DFT results

optB88-vdW//rev-vdW-DF2 predicts that splitting of RhCl(CO)2* into Rh(CO)2* and Cl* on Si-terminated RhSi(011) in the MnP structure type, indexed with b < a < c, precovered by 12.6 Si per square nanometre (1.58 nm² cell) (remark: the same calculation in rev-vdW-DF2 missed its lab check on clean surfaces' barriers; the surface itself rearranges; an adsorbed state may be short-lived; it may split as it lands; the saddle has no imaginary mode on a rigid slab; the search may have missed a lower arrangement of the layer; the saddle is mainly another motion than the bond's breaking) has an activation energy from the adsorbed reactant of 0.06 eV.

rev-vdW-DF2 predicts that CH3OH* → CH3* + OH* on rhodium(211) with a preadsorbed acac layer of 1.7 acac per nm² (1.78 nm² cell, acac: acetylacetonate) (remark: this method missed its lab check on clean surfaces' barriers) has an activation energy from the adsorbed reactant of 1.63 eV, a reverse activation barrier from the separately adsorbed products of 2.25 eV and an energy of the activated complex relative to the reactant in the gas phase of 0.56 eV.

r2SCAN+rVV10//rev-vdW-DF2 gives the surface reaction MoCl5_ads → MoCl4_ads + Cl_ads on Mo(110) with 14.3 × 10¹⁴ cm⁻² of preadsorbed Al (1.12 nm² cell) (remark: the same calculation in rev-vdW-DF2 missed its lab check on clean surfaces' barriers; it may split as it lands) an activation energy from the adsorbed reactant of 0.06 eV.

r2SCAN+rVV10//rev-vdW-DF2 predicts that the reaction H2* → 2 H* on Al/Sc-terminated Al3Sc(111) precovered with 16.4 Al per nm² (1.16 nm² cell) (remark: the same calculation in rev-vdW-DF2 missed its lab check on clean surfaces' barriers) has an activation energy from the adsorbed reactant of 0.76 eV and an energy of the activated complex relative to the reactant in the gas phase of 0.71 eV.

rev-vdW-DF2 gives the reaction Ir(C2H4)2(Cp)* → Ir(cyclo[CCHCHCHCH])(C2H4)2* + H* on Ir(211) precovered with 7.7 NH per nm² (1.82 nm² cell) (remark: this method missed its lab check on clean surfaces' barriers; an adsorbate's ring lies on the surface, and has nearly left its metal) an activation energy from the adsorbed reactant of 0.73 eV.

optB88-vdW//rev-vdW-DF2 gives MoO2I* → MoOI* + O* on the Si-terminated Mo5Si3(110) surface (remark: the same calculation in rev-vdW-DF2 missed its lab check; the saddle has no imaginary mode on a rigid slab) an activation energy from the adsorbed reactant of 0.45 eV.

r2SCAN+rVV10//rev-vdW-DF2 predicts that Al–CH3CH(CH2)CH3 bond cleavage in Al(CH3CH(CH2)CH3)2Cl* giving Al(CH3CH(CH2)CH3)Cl* + CH3CH(CH2)CH3* on the Al termination of Ni2Al3(10-11) (remark: the same calculation in rev-vdW-DF2 missed its lab check) has an activation energy from the adsorbed reactant of 0.42 eV and an energy of the activated complex relative to the reactant in the gas phase of -1.66 eV.

optB88-vdW//rev-vdW-DF2 predicts that the reaction Pt(CH3)3(Cp)* → Pt(CH3)3* + (Cp)* on Si-terminated PtSi(011) (axes b < a < c) precovered with 17.7 Pt per nm² (1.58 nm² cell) (remark: the same calculation in rev-vdW-DF2 missed its lab check on clean surfaces' barriers; an adsorbed state may be short-lived; the barrier may be far too high, as the path may not begin at the reactant's lowest pose; the surface itself rearranges) has an activation energy from the adsorbed reactant of 0.46 eV.

rev-vdW-DF2 predicts that the reaction H2* → 2 H* on Al-terminated γ-TiAl(110) precovered with 13.9 N per nm² (1.37 nm² cell) (remark: this method missed its lab check on clean surfaces' barriers; the surface itself rearranges; the layer rearranges into a lower form than its reference; an adsorbed state may be short-lived; the layer has a lower arrangement that the search missed; counts from the reactant's rearranged layer; the top may be too high, as its layer is in a higher form than the reactant's; may include a further rebuilding of the surface; a lower path may have been missed) has an activation energy from the adsorbed reactant of 0.52 eV.

rev-vdW-DF2 predicts that AlH3I* → AlH2I* + H* on Al/Cu-terminated η2-CuAl(001) (axes b < c < a) (remark: this method missed its lab check) has an activation energy from the adsorbed reactant of 0.63 eV.

RPBE//rev-vdW-DF2 gives the reaction Al(C2H5)(EtCp)* → Al(EtCp)* + C2H5* on Al-terminated NiAl(100) (remark: an adsorbate's ring lies on the surface, and has nearly left its metal; the saddle is mainly another motion than the bond's breaking) an activation energy from the adsorbed reactant of 0.85 eV.

RPBE//rev-vdW-DF2 predicts that the reaction O2* → 2 O* on Ru(10-15) precovered with 0.6 cymene per nm² (1.69 nm² cell, cymene: p-cymene) (remark: an adsorbed state may be short-lived; it may split as it lands; the search may have missed a lower arrangement of the layer) has an activation energy from the adsorbed reactant of 0.20 eV.

rev-vdW-DF2 gives the elementary step AlCl4* → AlCl3* + Cl* at the Al/Ru-terminated (110) surface of RuAl (remark: this method missed its lab check) an activation energy from the adsorbed reactant of 0.21 eV.

r2SCAN+rVV10//rev-vdW-DF2 gives the dissociation of adsorbed Si3H8 into adsorbed SiH3SiH2SiH2 and H on Cl-covered, Si-terminated tetragonal WSi2(112) (8.0 Cl nm⁻²) (1.24 nm² cell) (remark: the same calculation in rev-vdW-DF2 missed its lab check on clean surfaces' barriers; the surface itself rearranges; the layer rearranges into a lower form than its reference; the layer has a lower arrangement that the search missed; counts from the reactant's rearranged layer; the top may be too high, as its layer is in a higher form than the reactant's; may include a further rebuilding of the surface) an activation energy from the adsorbed reactant of 0.82 eV.

optB88-vdW//rev-vdW-DF2 predicts that the elementary step SiFI* → SiI* + F* at the Co/Si-terminated (110) surface of CoSi2 (remark: the same calculation in rev-vdW-DF2 missed its lab check) has an activation energy from the adsorbed reactant of 0.83 eV.

RPBE//rev-vdW-DF2 gives the reaction Al(C2H5)2(hfac)* → Al(C2H5)2* + hfac* on Al/Cu-terminated θ-CuAl2(101) (hfac: hexafluoroacetylacetonate) (remark: the path may rise further; only an estimate, as no saddle converged; the reactant is unbound in this method, so this means little) an activation energy from the adsorbed reactant of 1.06 eV.